Computed values

WO3 (P21/c), B on O's site, on the 4e site with 2 W neighbours at a mean 1.91 Å, with the pure elements as reservoirs
functional: rev-vdW-DF2 with HSE06 band edges
remark: a lower state may be missing; an unsure finite-size correction; not checked against measurements
defect formation energy with EF halfway between the VBM and CBM: -4.17 eV
stable charge state q at midgap EF: 5 e

HfZrO4 (Cmmm), La on Zr's site, with the pure elements as reservoirs
functional: DFT-HSE06
remark: a lower state may be missing; a hybrid suits this metal reservoir poorly; not checked against measurements
defect formation energy with EF halfway between the VBM and CBM: 2.00 eV
stable charge state q at midgap EF: -1 e
formation energy at the VBM for charge state +1: 3.85 eV
formation energy at the VBM for charge state -1: 4.66 eV